{"compound": "interstitial H in amorphous InGaZnO4 of low density (5.53 g/cm³)", "system": "charge -1, with H bonded to In at 1.81 Å, In at 2.04 Å, and 2.44 Å from the nearest O", "method": "DFT (r2SCAN)", "remark": "a learned potential made the glass; this method's wavenumbers just missed their lab check", "maximum harmonic vibrational wavenumber of H [cm^-1]": 1547, "q_Bader(H) [e]": -0.41}